Calculated properties

| formula | space group | theory | bulk modulus B [GPa] |
|---|---|---|---|
| Pt₆AuSb | Fm3̄m | HSE | 229 |